ordered AlAs0.5Sb0.5 [R3m], biaxial ε_∥ = -0.8%, (0001) plane
functional: DFT-PBE
volume: 26.5 Å³ per atom

ordered HgS0.5Se0.5 [Cm], biaxial ε_∥ = +1.6%, (010) plane
functional: PET-OMAD-S (machine-learned potential)
volume: 27.4 Å³ per atom

TiAs [Fm-3m]
functional: DFT-r2SCAN
density of states within about 0.2 eV of the Fermi level: 0.764 states/eV per atom
mean Fermi velocity: 4.517 10⁵ m/s

SrPbSnTiO6 [I-4]
functional: DFT-r2SCAN
calculated band gap: 3.26 eV

cubic BaCl2 [Fm-3m], uniaxial ε_[001] = +1.5%, ε_⊥ = 0
functional: B3PW91
calculated band gap: 7.21 eV

ZrHf2SiO8 [Cmmm]
functional: DFT-PBEsol
calculated smallest direct gap: 2.626 eV

Si2N2O [Cmc21], uniaxially strained by +2% along [100]
functional: HSE06@PBE
calculated band gap: 6.20 eV

ordered MoS0.5Se1.5, 2D sheet
functional: PBE0@PBE
remark: doubtful
electron affinity: 3.49 eV

InCuAgIr [Pmmm]
functional: WC
density of states within about 0.2 eV of the Fermi level: 0.274 states/eV per atom
mean Fermi velocity: 6.718 10⁵ m/s

CoAg3Cu2 [P4mm], at 3 GPa
functional: DFT-PBE
volume: 14.4 Å³ per atom

NiAuIn2 [P2/m]
functional: PET-OMat-S (machine-learned potential)
remark: without LO-TO splitting
highest zone-center phonon frequency: 210 cm⁻¹

ordered Mg0.375Zn0.625O [C2]
functional: DFT-PBE
lattice constant a: 7.914 Å
lattice constant b: 7.928 Å
lattice constant c: 6.564 Å
density: 4.256 g/cm³
mean distance to the nearest neighbour: 1.968 Å
β of the conventional cell: 90.01 °

MoTi [Cmmm], biaxial ε_∥ = -1%, (001) plane
functional: PET-OMat-S (machine-learned potential)
energy relative to the unstrained cell: 1.859 meV/atom
mean in-plane stress, positive in tension: -1.875 GPa

WMoSe2Te2 [P3m1], +2.25% biaxial strain in the (0001) plane, other dimensions held
functional: GW (G0W0@PBEsol)
calculated band gap: 0.92 eV

MoWSe3Te [P3m1], uniaxially strained by -0.8% along [0001]
functional: PBE+D3(BJ)
mean transverse strain: 0.057 %

TiHfPb2O6 [Pmm2], uniaxially strained by +1.5% along [010]
functional: DFT-PBE
longest distance from Ti to its first shell of neighbours: 2.054 Å
mean transverse strain: -0.574 %